First-principles data

In3Al2NP4 [Cm]
functional: r2SCAN-L
CBM effective mass: 0.12 m0

Zn12Sb5As3O24 [P1]
functional: DFT-LDA
CBM effective mass: 1.75 m0

RbSc$_{5}$Te$_{4}$Se$_{4}$ [Cm]
functional: DFT-LDA
remark: doubtful
CBM effective mass: 0.54 m0

WSTe [Pm], sheet, 1 layer
functional: mTASK
CBM effective mass: 0.35 m0

KSrSb [P63/mmc]
functional: DFT (PBEsol)
remark: doubtful
CBM effective mass: 0.30 m0

Mg$_{2}$Hg$_{2}$TeSe$_{3}$ [Pm]
functional: WC
CBM effective mass: 0.10 m0

CdHgGeSiP$_{4}$ [I$\bar{4}$]
functional: DFT-LDA
CBM effective mass: 0.18 m0

BaPb$_{2}$Br$_{3}$I$_{3}$ [P$\bar{6}$]
functional: HSE06 hybrid DFT
CBM effective mass: 0.67 m0

ordered InSe$_{0.25}$S$_{1.75}$ [Cm]
functional: HSE06+D3(BJ)
CBM effective mass: 0.24 m0

YTaN$_{2}$O [Pnma]
functional: r2SCAN+rVV10
CBM effective mass: 0.35 m0

ZrSnSSe3 [Pm], sheet, 2 layers
functional: DFT-LDA
CBM effective mass: 0.54 m0

Mg2HgSe3 [Cc]
functional: HSE06 hybrid DFT
CBM effective mass: 0.18 m0

AuPO$_{4}$ [C2/c]
functional: PBEsol+D3(BJ)
CBM effective mass: 7.82 m0

Cd$_{4}$ZnSe$_{2}$Te$_{3}$ [Imm2]
functional: BEEF-vdW
CBM effective mass: 0.06 m0

In3P2Sb [Cmc21]
functional: HISS+SOC
CBM effective mass: 0.07 m0

AlGa$_{5}$Te$_{6}$ [Cm]
functional: HSE06+D3(BJ)
remark: doubtful
CBM effective mass: 0.23 m0

Hg$_{2}$SnGeP$_{4}$ [I$\bar{4}$]
functional: r2SCAN meta-GGA
remark: doubtful: the gap is so narrow that the bands may be inverted
CBM effective mass: 0.02 m0

Ba$_{2}$Sr$_{4}$TiO$_{8}$ [I4/mmm]
functional: DFT (PBEsol)
CBM effective mass: 0.56 m0

In$_{2}$S$_{3}$ [Pbam], nanosheet, 1 layer
functional: DFT-LDA
remark: doubtful
CBM effective mass: 0.32 m0

Cd$_{2}$Al$_{3}$InO$_{8}$ [R$\bar{3}$m]
functional: r2SCAN meta-GGA
CBM effective mass: 0.29 m0

Au$_{2}$AlGaGe$_{2}$Se$_{8}$ [C2]
functional: r2SCAN+D3(BJ)
CBM effective mass: 0.15 m0

Cd2Zn2Se3Te [R3m]
functional: vdW-DF3-opt2
remark: doubtful: the gap is so narrow that the bands may be inverted
CBM effective mass: 0.05 m0

ThPbI$_{2}$Br$_{4}$ [Cc]
functional: DFT (PBEsol)
remark: doubtful
CBM effective mass: 0.89 m0

Sn2NiF6 [P-3], sheet, 1 layer
functional: r2SCAN+rVV10
CBM effective mass: 2.60 m0

InGa$_{3}$AlP$_{5}$ [Imm2]
functional: r2SCAN meta-GGA
CBM effective mass: 0.32 m0

SnPtS$_{2}$Se$_{2}$ [Cm]
functional: r2SCAN+D3(BJ)-ATM+SOC
CBM effective mass: 0.43 m0

YScTa$_{2}$O$_{8}$ [P2]
functional: r2SCAN meta-GGA
remark: doubtful
CBM effective mass: 1.89 m0

Co$_{3}$IrSb$_{4}$P$_{4}$ [P1]
functional: r2SCAN meta-GGA
remark: doubtful: the gap is so narrow that the bands may be inverted
CBM effective mass: 0.47 m0

Bi2Te3 [Pnma]
functional: DFT-LDA
remark: doubtful
CBM effective mass: 0.20 m0
experimental value: Bi2Te3 (tetradymite, R-3m): electron mass = 0.58 m_e (density-of-states)

GaAl3Sb2As2 [Amm2]
functional: r2SCAN meta-GGA
remark: doubtful
CBM effective mass: 0.17 m0

InAl$_{3}$P$_{2}$SbAs [Cm]
functional: rSCAN
CBM effective mass: 0.17 m0

Sb2OSSe [C2/m]
functional: r2SCAN+D3(BJ)-ATM
CBM effective mass: 0.31 m0